Simulation summary

SevenNet-0 (machine-learned potential) run on NbCoPb in P-62m finished: elastic stiffness constant C11 = 126.2 GPa, elastic stiffness constant C12 = 169.1 GPa, elastic stiffness constant C13 = 123.8 GPa, elastic stiffness constant C33 = 161.5 GPa, elastic stiffness constant C44 = 53.68 GPa
SevenNet-l3i5 (machine-learned potential) run on Rb3CrS4 in I-43m finished: elastic stiffness constant C11 = 34.10 GPa, elastic stiffness constant C12 = 10.27 GPa, elastic stiffness constant C44 = -6.31 GPa
PET-OMat-S+D3(BJ) (machine-learned potential) run on CsKCd2As2 in P3m1, on the lattice of CsKPb2As2 finished: elastic stiffness constant C11 = 62.99 GPa, elastic stiffness constant C12 = 34.16 GPa, elastic stiffness constant C13 = 4.59 GPa, elastic stiffness constant C33 = 22.68 GPa, elastic stiffness constant C44 = -11.40 GPa
GFN1-xTB (tight binding) run on Cu6Pb in R-3m (remark: doubtful: it relaxed to a cell whose proportions differ from the given one's by over 8%) finished: elastic stiffness constant C11 = 93.50 GPa, elastic stiffness constant C12 = 58.93 GPa, elastic stiffness constant C13 = 51.80 GPa, elastic stiffness constant C33 = 69.22 GPa, elastic stiffness constant C44 = 9.20 GPa